First-principles data

At the r²SCAN level, the point defect Se<sub>O</sub> in monoclinic HfO<sub>2</sub> (space group P2<sub>1</sub>/c, monoclinic) (3-fold Hf-coordinated O site, mean distance 2.08 Å, total magnetic moment 0 μB for q = 0 and 1 μB for q = -1) (remark: one charge would lose its carrier to a band; such energies were too low in their lab check) shows a vertical optical ionization energy, electron to the conduction band, initial charge state -1 of 0.64 eV.